DFT results

cubic BaMoO3 by r2SCAN → ratio of the second-largest to the largest principal plasma energy 0.37, flat-surface solar absorptance 51 %, luminous transmittance in daylight (10 nm film) 75 %, plasmonic quality factor −ε_1/ε_2 at 633 nm 1.05, reflectance (633 nm) 61 %, ⟨ε_2^inter⟩ (λ = 800–2500 nm) 5.7